DFT results

- Gd2ReC2 (Pnma): r2SCAN meta-GGA plasma frequency 1.73 eV, rms Fermi velocity 3.24 ×10⁵ m/s, resistivity times mean free path 57.0 ×10⁻¹⁶ Ω m², lowest plasma frequency 1.34 eV, highest plasma frequency 1.93 eV, resistivity times mean free path along best axis 46.5 ×10⁻¹⁶ Ω m²
- Ce<sub>2</sub>SnH<sub>2</sub> (I4/mmm): r2SCAN meta-GGA plasma frequency 1.35 eV, rms Fermi velocity 2.47 ×10⁵ m/s, resistivity times mean free path 74.4 ×10⁻¹⁶ Ω m², lowest plasma frequency 1.26 eV, highest plasma frequency 1.50 eV, resistivity times mean free path along best axis 69.8 ×10⁻¹⁶ Ω m²
- ScTiZnAl (I-4m2): r2SCAN meta-GGA plasma frequency 2.08 eV, rms Fermi velocity 2.78 ×10⁵ m/s, resistivity times mean free path 35.5 ×10⁻¹⁶ Ω m², lowest plasma frequency 1.92 eV, highest plasma frequency 2.15 eV, resistivity times mean free path along best axis 31.3 ×10⁻¹⁶ Ω m²
- Sc<sub>2</sub>Cr<sub>4</sub>Ge<sub>3</sub>C<sub>3</sub> (C2/c): r2SCAN meta-GGA plasma frequency 2.30 eV, rms Fermi velocity 2.93 ×10⁵ m/s, resistivity times mean free path 29.7 ×10⁻¹⁶ Ω m², lowest plasma frequency 1.17 eV, highest plasma frequency 2.79 eV, resistivity times mean free path along best axis 21.5 ×10⁻¹⁶ Ω m²
- ScHfNi<sub>10</sub> (Pmmm): r2SCAN meta-GGA plasma frequency 4.07 eV, rms Fermi velocity 3.41 ×10⁵ m/s, resistivity times mean free path 11.4 ×10⁻¹⁶ Ω m², lowest plasma frequency 3.77 eV, highest plasma frequency 4.43 eV, resistivity times mean free path along best axis 9.60 ×10⁻¹⁶ Ω m²
- ScIr3B4 (P63/m): r2SCAN meta-GGA plasma frequency 2.00 eV, rms Fermi velocity 4.08 ×10⁵ m/s, resistivity times mean free path 53.9 ×10⁻¹⁶ Ω m², lowest plasma frequency 1.81 eV, highest plasma frequency 2.32 eV, resistivity times mean free path along best axis 43.5 ×10⁻¹⁶ Ω m²
- Ti<sub>2</sub>PdPt<sub>3</sub> (Cmmm): r2SCAN meta-GGA plasma frequency 3.51 eV, rms Fermi velocity 3.65 ×10⁵ m/s, resistivity times mean free path 17.2 ×10⁻¹⁶ Ω m², lowest plasma frequency 3.00 eV, highest plasma frequency 4.20 eV, resistivity times mean free path along best axis 12.3 ×10⁻¹⁶ Ω m²
- CaY3Ir (P21/m): r2SCAN meta-GGA plasma frequency 1.92 eV, rms Fermi velocity 2.30 ×10⁵ m/s, resistivity times mean free path 34.3 ×10⁻¹⁶ Ω m², lowest plasma frequency 1.48 eV, highest plasma frequency 2.24 eV, resistivity times mean free path along best axis 25.7 ×10⁻¹⁶ Ω m²
- ScAu (Pnma): r2SCAN meta-GGA plasma frequency 2.88 eV, rms Fermi velocity 2.61 ×10⁵ m/s, resistivity times mean free path 17.4 ×10⁻¹⁶ Ω m², lowest plasma frequency 2.37 eV, highest plasma frequency 3.26 eV, resistivity times mean free path along best axis 15.2 ×10⁻¹⁶ Ω m²
- La2AgSnSe5 (Cmc21): r2SCAN+rVV10 plasma frequency 2.00 eV, rms Fermi velocity 3.35 ×10⁵ m/s, resistivity times mean free path 44.4 ×10⁻¹⁶ Ω m², lowest plasma frequency 1.85 eV, highest plasma frequency 2.26 eV, resistivity times mean free path along best axis 35.6 ×10⁻¹⁶ Ω m²
- Mo3Cr3Si2 (R32): r2SCAN meta-GGA plasma frequency 4.62 eV, rms Fermi velocity 4.49 ×10⁵ m/s, resistivity times mean free path 10.5 ×10⁻¹⁶ Ω m², lowest plasma frequency 4.61 eV, highest plasma frequency 4.62 eV, resistivity times mean free path along best axis 10.5 ×10⁻¹⁶ Ω m²
- Ba<sub>5</sub>SnCl<sub>5</sub> (C2/m): r2SCAN+rVV10 plasma frequency 1.96 eV, rms Fermi velocity 4.39 ×10⁵ m/s, resistivity times mean free path 57.4 ×10⁻¹⁶ Ω m², lowest plasma frequency 1.59 eV, highest plasma frequency 2.29 eV, resistivity times mean free path along best axis 43.6 ×10⁻¹⁶ Ω m²
- LaMn<sub>3</sub>Ge<sub>2</sub> (P6<sub>3</sub>/mmc): r2SCAN meta-GGA plasma frequency 2.84 eV, rms Fermi velocity 2.93 ×10⁵ m/s, resistivity times mean free path 22.7 ×10⁻¹⁶ Ω m², lowest plasma frequency 2.73 eV, highest plasma frequency 3.04 eV, resistivity times mean free path along best axis 22.0 ×10⁻¹⁶ Ω m²
- AlSn<sub>4</sub> (P2/c): r2SCAN meta-GGA plasma frequency 6.25 eV, rms Fermi velocity 9.18 ×10⁵ m/s, resistivity times mean free path 12.5 ×10⁻¹⁶ Ω m², lowest plasma frequency 5.75 eV, highest plasma frequency 6.78 eV, resistivity times mean free path along best axis 10.7 ×10⁻¹⁶ Ω m²
- Mg3InSn2 (Cmmm): r2SCAN meta-GGA plasma frequency 8.64 eV, rms Fermi velocity 13.3 ×10⁵ m/s, resistivity times mean free path 9.15 ×10⁻¹⁶ Ω m², lowest plasma frequency 7.66 eV, highest plasma frequency 9.21 eV, resistivity times mean free path along best axis 8.27 ×10⁻¹⁶ Ω m²
- NiCoSe<sub>4</sub> (P2<sub>1</sub>/c): r2SCAN meta-GGA plasma frequency 1.81 eV, rms Fermi velocity 3.05 ×10⁵ m/s, resistivity times mean free path 52.5 ×10⁻¹⁶ Ω m², lowest plasma frequency 1.61 eV, highest plasma frequency 1.94 eV, resistivity times mean free path along best axis 44.5 ×10⁻¹⁶ Ω m²
- Sc<sub>2</sub>Ir<sub>5</sub>AlB<sub>2</sub> (P4/mbm): r2SCAN meta-GGA plasma frequency 1.12 eV, rms Fermi velocity 2.77 ×10⁵ m/s, resistivity times mean free path 130 ×10⁻¹⁶ Ω m², lowest plasma frequency 0.62 eV, highest plasma frequency 1.73 eV, resistivity times mean free path along best axis 59.7 ×10⁻¹⁶ Ω m²
- Ti5CoAs2 (I4/mcm): r2SCAN meta-GGA plasma frequency 2.22 eV, rms Fermi velocity 1.79 ×10⁵ m/s, resistivity times mean free path 19.1 ×10⁻¹⁶ Ω m², lowest plasma frequency 1.92 eV, highest plasma frequency 2.74 eV, resistivity times mean free path along best axis 12.7 ×10⁻¹⁶ Ω m²
- Ca<sub>3</sub>Ir<sub>4</sub>Ga<sub>4</sub> (I-43m): r2SCAN meta-GGA plasma frequency 2.12 eV, rms Fermi velocity 3.08 ×10⁵ m/s, resistivity times mean free path 35.7 ×10⁻¹⁶ Ω m²
- NbNi<sub>6</sub>Sb (Pmm2): r2SCAN meta-GGA plasma frequency 3.37 eV, rms Fermi velocity 2.77 ×10⁵ m/s, resistivity times mean free path 12.8 ×10⁻¹⁶ Ω m², lowest plasma frequency 3.01 eV, highest plasma frequency 3.82 eV, resistivity times mean free path along best axis 10.4 ×10⁻¹⁶ Ω m²
- Ba<sub>2</sub>Sr<sub>3</sub>LaTe<sub>6</sub> (C2/m): r2SCAN+rVV10 plasma frequency 2.14 eV, rms Fermi velocity 5.10 ×10⁵ m/s, resistivity times mean free path 56.0 ×10⁻¹⁶ Ω m², lowest plasma frequency 1.85 eV, highest plasma frequency 2.34 eV, resistivity times mean free path along best axis 48.3 ×10⁻¹⁶ Ω m²
- Sc<sub>3</sub>CrAl<sub>3</sub>Si<sub>2</sub> (P-62m): r2SCAN meta-GGA plasma frequency 2.14 eV, rms Fermi velocity 3.16 ×10⁵ m/s, resistivity times mean free path 35.9 ×10⁻¹⁶ Ω m², lowest plasma frequency 1.28 eV, highest plasma frequency 3.23 eV, resistivity times mean free path along best axis 16.5 ×10⁻¹⁶ Ω m²
- Bi<sub>3</sub>SbAs<sub>4</sub> (Pm-3m): r2SCAN+rVV10 plasma frequency 2.58 eV, rms Fermi velocity 7.65 ×10⁵ m/s, resistivity times mean free path 63.4 ×10⁻¹⁶ Ω m²
- SrMg<sub>4</sub>Zn (Pmma): r2SCAN meta-GGA plasma frequency 4.37 eV, rms Fermi velocity 6.35 ×10⁵ m/s, resistivity times mean free path 17.6 ×10⁻¹⁶ Ω m², lowest plasma frequency 3.06 eV, highest plasma frequency 5.20 eV, resistivity times mean free path along best axis 13.1 ×10⁻¹⁶ Ω m²